* oxygen vacancy near the a-SiO2/a-InGaZnO4 interface, within non-crystalline InGaZnO4, 6.4 Å from interface no. 1: HISS (remark: one site in one model; the glass itself may hold the carrier; a nearby site is lower; a lower state of another sort isn't counted; a lower structure may be missing; the same calculation in HSE06 missed its lab check) thermodynamic transition level ε(+2/0) relative to the valence band maximum of amorphous InGaZnO4 3.24 eV
* C substituting for O near the a-Al2O3/a-InGaZnO4 interface, within non-crystalline InGaZnO4, 1.2 Å from interface no. 1: HISS (remark: one site in one model; a metastable level in HSE06; the glass itself may hold the carrier; includes a wider rearrangement of the stack; the same calculation in HSE06 missed its lab check) thermodynamic transition level ε(+3/+2) relative to the valence band maximum of amorphous InGaZnO4 3.36 eV, thermodynamic transition level ε(+2/+1) relative to the valence band maximum of amorphous InGaZnO4 3.03 eV, thermodynamic transition level ε(+1/0) relative to the valence band maximum of amorphous InGaZnO4 3.43 eV